First-principles data

At the r2SCAN+U level, YMoO3 in Pnma shows an E_form of -3.0 eV atom⁻¹.